DFT-HSE06 run on diamond cubic Si [Fd-3m], Pt on Si's site next to S on Si's site, charge 0, spin 1, about C3v symmetry, nucleus: S with 3 Si at 2.32 Å and 1 Pt at 2.42 Å, part of the defect, 2.42 Å from the atom with the most spin (remark: the ground state is unsure; sensitive to the k-mesh; rough, as it's sensitive to the k-mesh; the isotropic part lacks core polarization) finished: smallest-magnitude principal component of A(³³S) = -4.70 MHz, principal component of A(³³S) with the second-largest magnitude = -4.70 MHz, largest-magnitude principal value of the ³³S hyperfine tensor = -6.75 MHz